Computed values

CCSD(T)//ωB97X-D3(BJ) run on reaction YH2(OH)(g) + e⁻ → YH(OH)⁺(g) + H⁻(g) + e⁻ (remark: not checked against measurements) finished: thermodynamic threshold (T = 0 K) = 8.21 eV
PBE0-D3(BJ)//ωB97X-D3(BJ) run on gas-phase dissociative electron attachment e⁻ + Zr(vinyl)Cl3 → ZrCl3 + C2H3⁻ (remark: not checked against measurements) finished: thermodynamic threshold (T = 0 K) = 2.79 eV